Calculated properties

Task: estimate the PBE result for a sheet of Ge1 Sb2 Se1 Te3 (+2% uniaxial strain along the shortest lattice vector, other dimensions fixed).
Answer: electron effective mass m* 0.11 mₑ

Q: What does r2SCAN give for Sc3InN4 (space group Cmmm) (+2% uniaxial strain along [001])?
A: The electron effective mass m* is 0.36 mₑ.

Task: estimate the PBE+D3(BJ) result for Cd1 Sb2 (space group Pna2_1).
Answer: electron effective mass m* 0.11 mₑ

Q: What does PBE give for Li8SrCaB4O12 (space group P2/m) (+4.5% shear strain between [001] and [010])?
A: The electron effective mass m* is 0.61 mₑ.

Q: What does PBE+D3 give for Ge1 Li8 O8 Si1 (space group Amm2) (+1% strain along [010], no Poisson relaxation)?
A: The electron effective mass m* is 0.63 mₑ.

Task: estimate the r2SCAN result for Li2 Nb1 O6 Ta1 (space group C2).
Answer: electron effective mass m* 2.02 mₑ

Q: What does mBJ give for Be2 Cl1 In1 N2 (space group P-6m2)?
A: The electron effective mass m* is 0.38 mₑ.

Task: estimate the PBEsol result for Au1 Li1 O6 Ta2 (space group R3) (remark: doubtful).
Answer: electron effective mass m* 1.31 mₑ

Q: What does PBE+D3 give for Al4 P1 Sb3 (space group Pmm2) (under biaxial strain of +1% in the (001) plane)?
A: The electron effective mass m* is 0.19 mₑ.

Q: What does r2SCAN give for O6 Si2 Zr1 (space group C222)?
A: The electron effective mass m* is 0.60 mₑ.

Q: What does PBEsol give for O2 Si1 (space group P6_222) (under biaxial strain of -1.2% in the (0001) plane)?
A: The electron effective mass m* is 0.52 mₑ.
Measurements on O2 Si1 (amorphous) find an electron mass of 0.5 m_e (film, tunnelling effective mass, thermally grown thin oxide, Fowler-Nordheim tunnelling).

Q: What does rSCAN give for As1 Au1 Cl1 Ga1 (space group I2_12_12_1)?
A: The electron effective mass m* is 0.12 mₑ.